DFT results

tetragonal InAlSb₂(110) surface (space group I-42d, no. 122), thickness t = 6.7 Å | revPBE+D3(BJ) | computed VBM–CBM gap 0.2 eV
tetragonal Cd₄HgS₅(100) surface (space group I-4m2, no. 119), thickness t = 4.2 Å | PBE | computed VBM–CBM gap 1.8 eV
tetragonal gold monoiodide (space group P4₂/ncm, no. 138), atomically thin sheet, 2L | HSEsol | computed VBM–CBM gap 2.4 eV
monoclinic Sc₂SbAsSe₄Te₂ (space group Pm, no. 6) | r2SCAN+D3(BJ) | computed VBM–CBM gap 0.5 eV